DFT results

DFT-HSE06 run on Al2PAs (space group Pmn21) finished: calculated band gap = 2.1 eV